First-principles data

[r²SCAN] cubic YF3 (space group Pm-3m): mean Bader charge (Y) = 2.43 e, mean Bader charge (F) = -0.81 e
[r²SCAN] tetragonal Ta2Co2In (space group P4/mbm): reflectance (450 nm) = 55 %, reflectance (550 nm) = 56 %, reflectance (633 nm) = 55 %, reflectance (650 nm) = 55 %
[r²SCAN] triclinic La3CoSn (space group P-1): electrons per atom (filled shells, Sn 5s) = 1.4, band centre from the Fermi level (filled shells, Sn 5s) = -7.23 eV, electrons per atom (filled shells, Sn 5p) = 2.9, band centre from the Fermi level (filled shells, Sn 5p) = -1.87 eV
[r²SCAN] orthorhombic PrAsS (space group Pnma): shear modulus = 51.7 GPa, Young's modulus = 128 GPa, Poisson ratio = 0.24, density = 5.89 g/cm³, hydrostatic bulk modulus = 80.2 GPa, universal anisotropy index = 0.37